{"compound": "wz-GaN with a cation-site Sc concentration of 16.7%", "system": "(0001) film at -3% biaxial strain, one quasi-random Ga40Sc8N48 cell, uniform polarization reversal through the layered hexagonal structure", "method": "LDA", "Psp (half the switching charge along c) [μC/cm²]": 142.6}
{"compound": "polar o-phase of ZrO2 (Pca2₁)", "system": "stress-free, uniform polarization reversal through the tetragonal structure", "method": "GGA-PBEsol", "Psp (half the switching charge along c) [μC/cm²]": 54.5}